Simulation summary

[BLYP] Cu2AlInF8 (space group Immm) (remark: doubtful: the cell and its end members may not have kept one structure): mixing energy relative to CuInF4 and CuAlF4 in the Cmmm structure = 7.528 meV atom⁻¹